First-principles data

oxygen-vacancy–nitrogen complex near the interface of an amorphous HfO2 film on amorphous InGaZn4O7, in the amorphous InGaZn4O7, 0.6 Å away from interface 1 by HISS (remark: one site in one model; the same calculation in HSE06 missed its lab check) -> thermodynamic transition level ε(+1/-1) relative to the valence band maximum of amorphous InGaZn4O7 2.20 eV
O vacancy decorated with 2 H atoms near the amorphous Al2O3/amorphous InGaZn4O7 interface, in the amorphous InGaZn4O7, 1.0 Å away from interface 1 by DFT (r2SCAN) (remark: one site in one model; one charge is only metastable; the glass itself may hold the carrier; the passivant doesn't stay bonded at the defect; the same calculation in HSE06 missed its lab check) -> thermodynamic transition level ε(+4/+2) relative to the valence band maximum of amorphous InGaZn4O7 1.36 eV